DFT (LDA) predicts that CdI2-type PtSe$_{2}$ has a density of states within about 0.2 eV of the Fermi level of 0.252 states/eV per atom and a mean Fermi velocity of 4.822 10⁵ m/s.

DFT-PBE gives Sr$_{2}$N (11$\bar{2}$0) (space group R$\bar{3}$m) (3.9 Å film) (remark: doubtful) a density of states within about 0.2 eV of the Fermi level of 0.383 states/eV per atom.

DFT (LDA) predicts that ordered W$_{0.6}$Mo$_{0.4}$ (100) (space group C2/m) (19.5 Å film) has a density of states within about 0.2 eV of the Fermi level of 0.657 states/eV per atom.

DFT (r2SCAN) gives ZrVSe$_{4}$ (010) (space group Pc) (12.6 Å film) a density of states within about 0.2 eV of the Fermi level of 0.389 states/eV per atom, a spin polarisation near the Fermi level of 78.95 % and a largest spin moment on one atom of 1.649 μB.

optB88-vdW gives a free-standing 2D crystal of TaSe$_{2}$ (space group P6$_{3}$/mmc) (5 layers) a density of states within about 0.2 eV of the Fermi level of 0.832 states/eV per atom.

r2SCAN+SOC predicts that Tl$_{2}$WCl$_{6}$ (111) (space group Fm$\bar{3}$m) (17.4 Å film) has a density of states within about 0.2 eV of the Fermi level of 1.075 states/eV per atom.

DFT-PBE gives FeCoB$_{2}$ (100) (space group Pmn2$_{1}$) (4.5 Å film) a density of states within about 0.2 eV of the Fermi level of 0.644 states/eV per atom, a spin polarisation near the Fermi level of -32.54 % and a largest spin moment on one atom of 1.804 μB.

r2SCAN+rVV10 predicts that a (001) film of HfNi4As2 (about 8 Å thick (on the ordered crystal's own axes), with Co for the outermost Ni) has a density of states within about 0.2 eV of the Fermi level of 0.830 states/eV per atom, a spin polarisation near the Fermi level of -64.06 % and a largest spin moment on one atom of 1.732 μB.

DFT-PBEsol predicts that Zn3Ge (space group I4/mmm) has a density of states within about 0.2 eV of the Fermi level of 0.339 states/eV per atom and a mean Fermi velocity of 12.55 10⁵ m/s.

DFT (LDA) gives Fe$_{5}$Ni (010) (space group Cmmm) (18.1 Å film) a density of states within about 0.2 eV of the Fermi level of 1.316 states/eV per atom, a spin polarisation near the Fermi level of -36.64 % and a largest spin moment on one atom of 2.652 μB.

DFT-PBE gives ε-Ti$_{2}$N a density of states within about 0.2 eV of the Fermi level of 0.484 states/eV per atom.

DFT-PBEsol predicts that NiAl$_{4}$ (110) (space group I4/m) (13.0 Å film) has a density of states within about 0.2 eV of the Fermi level of 0.435 states/eV per atom.

DFT (LDA) predicts that PdPt$_{2}$Co$_{3}$O$_{6}$ (010) (space group C2/m) (12.7 Å film) has a density of states within about 0.2 eV of the Fermi level of 0.465 states/eV per atom, a spin polarisation near the Fermi level of -27.60 % and a largest spin moment on one atom of 1.478 μB.

DFT (LDA) gives the (11-20) surface of hcp Y (space group P63/mmc) (7.2 Å film) a density of states within about 0.2 eV of the Fermi level of 1.857 states/eV per atom.

DFT-PBE predicts that hcp Zn (0001) (7.0 Å film) (remark: doubtful: the k-mesh, or the interpolation on it, may be too coarse) has a density of states within about 0.2 eV of the Fermi level of 0.256 states/eV per atom.

DFT (r2SCAN) gives Fe$_{3}$NiSi$_{2}$ (space group Amm2) a density of states within about 0.2 eV of the Fermi level of 0.426 states/eV per atom, a spin polarisation near the Fermi level of -19.60 % and a largest spin moment on one atom of 2.239 μB.